{"compound": "V_O centre in the near-interface region of the SiO2/4H-SiC(11-20) system", "system": "3.9 Å from interface 1 in a-SiO2, coordinated by 2 Si", "method": "TASK", "remark": "one site in one model; one charge is only metastable; the same calculation in HSE06 missed its lab check", "E_t − E_v (+1/0), 4H-SiC [eV]": -1.77}